First-principles data

TS3 for Br2 oxidation of the Ga–N bond in GaCl2(H2O)–NH2, a GaN cluster model, in aqueous solution, 3 further explicit waters, etchant at 1 mol/L, multistep oxidation; at this point: Ga-Br forms / ωB97M-V/SMD//B3LYP-D4 / Ga-N Wiberg bond order (bond to the leaving group) 0.39 / intrinsic atomic orbital (IAO) charge on the Ga center 0.93 e / IAO charge q(N) of the leaving atom -0.66 e / Wiberg index for the partially formed Ga-Br bond 0.26